Calculated properties

Q: What does LDA give for Fe2PtPdNi4 [Pmmm, orthorhombic]?
A: The theoretical bandgap is 0.00 eV.

Task: estimate the r2SCAN result for HfZrO4 [R-3m] (at 3 GPa).
Answer: unit-cell edge length a 3.567 Å, cell parameter along the c axis 17.47 Å, density ρ 8.635 g cm⁻³, average nearest-neighbor distance 2.175 Å, shortest O–X distance (X in the first shell) 2.168 Å and distance from oxygen to the furthest atom in its first coordination sphere 2.200 Å